compound, system, functional, remark, core-level O 1s binding-energy shift (relative to its element's mean in the defect-free film) [eV]
a-InGaZnO4, "O atom (neighbours Ga at 1.81 Å (which has 4 O), Ga at 1.81 Å (4 O), In at 2.46 Å (5 O); 2.62 Å from the defect) at interstitial H (charge -1; as H on metal; nearest metals In at 1.9 Å, In at 2.0 Å, Ga at 3.2 Å, Ga at 3.3 Å and Ga at 3.4 Å)", HSE06 ΔSCF on r2SCAN geometries, "not checked against measurements; a learned potential made the glass; usually not the lowest form at this charge; includes a lasting rearrangement of the glass; without the cell's charged background, about 0.2 eV higher per unit of positive charge", 0.18